Formula  Space group  Case  Functional  Remark  Result  lab value
Ru3Co  Immm  -  PET-OMat-S (machine-learned potential)  -  heat of formation 0.36 eV atom⁻¹  -
orthorhombic In4B4As3P5  Pmm2  -  PET-MAD-S 1.6 (machine-learned potential)  -  elastic-constant Debye temperature T_D 400.2 K  -
B2 GaCo  Pm-3m  under biaxial strain of -4.5% in the (001) plane, other dimensions fixed  DFT (r2SCAN)  doubtful: differences from other cells or methods may come from unequal k-meshes, smearings or other settings  lowest optical-branch frequency at the BZ center (negative for an imaginary mode) 296.1 cm⁻¹  -
tetragonal silica (SiO2)  I-4  -  DFT-PBE  -  computed energy band gap 5.64 eV  SiO2 (phase not stated): band gap = 9.0 eV (indirect)